According to r2SCAN meta-GGA, Y2Ir3AuGa4 (P-4m2) has a width of hyperbolic range of 0.00 eV and a mean interband ε2 from 800 to 2500 nm of 41.
According to r2SCAN meta-GGA, LaCu2Zn3 (#191) has a width of hyperbolic range of 0.00 eV and a mean interband ε2 from 800 to 2500 nm of 43.